First-principles data

Task: estimate the HSE result for K2PoCl8 (C2/m).
Answer: calculated E_gap 4.10 eV

Task: estimate the r²SCAN result for Na2UO2(P2O7) (Pna21).
Answer: mean Bader charge on sodium atoms 0.91 e, mean Bader charge on uranium atoms 3.13 e, mean Bader charge on phosphorus atoms 3.88 e and mean Bader charge on oxygen atoms -1.41 e

Task: estimate the r²SCAN+rVV10 result for C14H18Cl2N2PdS2 (P21/c).
Answer: average electron effective mass 12.00 m₀

Task: estimate the r²SCAN result for Zr3GaC2 (P63/mmc).
Answer: L* value 75, CIE a* -2, yellowness (b*) 4 and C* (CIELAB color) 5